First-principles data

| Formula | Symmetry | Theory | Band centre from the valence band top (filled shells, Br 4p) [eV] |
|---|---|---|---|
| TlIBr3 | P-1 | r2SCAN+rVV10 | -1.75 |